Calculated properties

a free-standing (010) film of 4 cation layers cut from polar orthorhombic (Pca21) Hf0.5Zr0.5O2, polar axis c, Hf and Zr in alternate planes, bare | r2SCAN+rVV10 (remark: not checked against measurements) | normalised mid-film polar displacement δ/δ_bulk along the bulk displacement direction 114 % | in-plane cation–anion polar displacement magnitude δ∥ at the film center 0.330 Å | magnitude of the out-of-plane cation–anion polar displacement at the film center 0.000 Å